Simulation summary

SbInNi2O6 (R3, #146) by GGA-PBEsol => magnetic moment 0.00 Bohr magnetons per atom
intermetallic HfMnW (Imma, #74) by GGA-PBE => magnetic moment 0.25 Bohr magnetons per atom
intermetallic Sc5Cr2In4 (Pbam, #55) by GGA-PBE => magnetic moment 0.56 Bohr magnetons per atom
Li2Mn6HgO12 (lithium manganese mercury oxide) (P-3, #147) by PBE+U => magnetic moment 1.01 Bohr magnetons per atom